First-principles data

Task: estimate the DD-PBE0 on HSE06 geometries result for the magnesium–phosphorus complex (Mg$_{\mathrm{Si}}$–P$_{\mathrm{Si}}$) in 4H-SiC (4H polytype, charge 0, spin 1/2, on the quasi-cubic site of Si and the quasi-cubic site of Si, about C1 symmetry, nucleus: C with 3 Si at 1.85 to 1.87 Å and 1 Mg at 2.19 Å, with the most spin).
Answer: isotropic ¹³C hyperfine coupling a 39.6 MHz, axial ¹³C hyperfine coupling b (A∥ = a + 2b) 47.8 MHz and net spin on the atom (in its Voronoi cell) 0.505 electrons

Task: estimate the r²SCAN on HSE06 geometries result for selenium at a substitutional site in cubic C (Fd-3m) (charge -1, spin 1/2, about Cs symmetry, nucleus: C with 3 C at 1.51 to 1.52 Å and 1 Se at 1.87 Å, 1.87 Å from the atom with the most spin, the lower in isotropic coupling's size of 2 such) (remark: this charge is never the stable one; probably depends on the cell's size; in a test radical the isotropic part was over 25% off the all-electron value).
Answer: isotropic ¹³C hyperfine coupling a 125 MHz and axial ¹³C hyperfine coupling b (A∥ = a + 2b) 6.85 MHz